| Crystal | Space group | Case | Functional | Remark | Result |
|---|---|---|---|---|---|
| InZr₂N MAX phase | - | under biaxial strain of -1% in the (112̄0) plane | PBEsol | without LO-TO splitting | highest optical phonon frequency at Γ 544 cm^-1 |
| YSF | Pnma | -1% biaxial strain in the (001) plane | r2SCAN+D3(BJ) | - | lowest optical phonon frequency at Γ (imaginary shown as negative) 38.66 cm^-1; average high-frequency dielectric constant 4.221; orientationally averaged refractive index in the long-wavelength limit 2.054 |
| yttrium niobium selenide YNbSe₄ | C2/c | +2% biaxial strain parallel to (010), zero out-of-plane strain | PBEsol | without LO-TO splitting | highest optical phonon frequency at Γ 265 cm^-1 |
| YLuTaAsO8 | I-4m2 | - | r2SCAN | doubtful: two programs disagree under PBEsol | computed E_gap 4.74 eV |